First-principles data

Calculations on As2 La1 Pd1 [Cmcm, #63] with r2SCAN yield a Drude plasma frequency of 4.61 eV, a v_F,rms of 6.55 ×10⁵ m/s, a ρλ of 16.9 ×10⁻¹⁶ Ω m², a minimum plasma energy ħω_p of 2.26 eV, a maximum plasma frequency of 6.51 eV and a resistivity scaling figure of merit ρλ for the best axis of 9.42 ×10⁻¹⁶ Ω m².